DFT results

At the r2SCAN+SOC level, a neutral Mo-on-W antisite (Mo(W)) in tetragonal Mo2 Nb1 W1 in P4/mmm (32-atom cell) shows a density of states within about 0.4 eV of the Fermi level of 0.474 states/eV per atom.
According to HISS, a neutral Ir-on-Zr antisite (Ir(Zr)) in trigonal Ga5 Ir1 Zr3 in P31m (27-atom cell) has a density of states within about 0.4 eV of the Fermi level of 0.298 states/eV per atom.
According to optB88-vdW, monoclinic Ge2 Ir1 Pd3 Si2 in Pm has a density of states within about 0.4 eV of the Fermi level of 0.268 states/eV per atom.
According to HISS, a neutral Ga vacancy (V(Ga)) (6-fold site) in orthorhombic Ga3 In3 S8 in Imm2 (28-atom cell) has a density of states within about 0.4 eV of the Fermi level of 0.076 states/eV per atom.
According to MS-B86bl, triclinic Pd5 Se1 in P-1 has a density of states within about 0.4 eV of the Fermi level of 0.712 states/eV per atom.
According to HSE06, Pt substituting for Pd (site 3 of 3) in Pd5Sn in C2/m (1 in 30) has a density of states within about 0.4 eV of the Fermi level of 0.456 states/eV per atom.
At the r2SCAN level, a neutral N vacancy (V(N)) (site 1 of 4) in monoclinic C1 N4 Nb2 Zr3 in Cm (30-atom cell) shows a density of states within about 0.4 eV of the Fermi level of 0.355 states/eV per atom.
According to TPSS, the neutral C interstitial (Cᵢ) in rock-salt ScN (32-atom cell) has a density of states within about 0.4 eV of the Fermi level of 0.135 states/eV per atom.
At the PBEsol level, a neutral Te vacancy (V(Te)) in tetragonal Sb1 Te1 U1 in P4/nmm (24-atom cell) shows a density of states within about 0.4 eV of the Fermi level of 2.302 states/eV per atom, a spin polarisation near the Fermi level of 85.99 %, a net spin moment of the cell of 22.14 μB and a largest spin moment on one atom of 2.437 μB.
At the r2SCAN level, tetragonal Ca3 Cu4 Ni4 in I-42m shows a density of states within about 0.4 eV of the Fermi level of 0.646 states/eV per atom.
According to HSE06, Ge-site Bi (Bi(Ge)) in tetragonal Ge1 Pd2 in I4/mmm (1 in 8) has a density of states within about 0.4 eV of the Fermi level of 0.274 states/eV per atom.
According to rVV10, triclinic Hf2 Se3 Ta1 Te3 in P1 has a density of states within about 0.4 eV of the Fermi level of 0.424 states/eV per atom.
At the PBEsol level, Al-site Pd (Pd(Al)) in rhombohedral Al1 C1 Ti3 in R-3m (1 in 7) shows a density of states within about 0.4 eV of the Fermi level of 0.651 states/eV per atom.
At the r2SCAN+SOC level, tetragonal In1 Ir2 Mg1 in P4/mmm shows a density of states within about 0.4 eV of the Fermi level of 0.370 states/eV per atom.
At the PBEsol level, a neutral Ge vacancy (V(Ge)) in rhombohedral Co3 Ge3 Ru1 Si1 in R3 (32-atom cell) shows a density of states within about 0.4 eV of the Fermi level of 0.707 states/eV per atom, a spin polarisation near the Fermi level of -20.95 %, a net spin moment of the cell of 5.869 μB and a largest spin moment on one atom of 0.647 μB.
According to r2SCAN, neutral interstitial Zn (Znᵢ) in monoclinic Au8 Hf2 Zn1 in C2/m (33-atom cell) has a density of states within about 0.4 eV of the Fermi level of 0.329 states/eV per atom.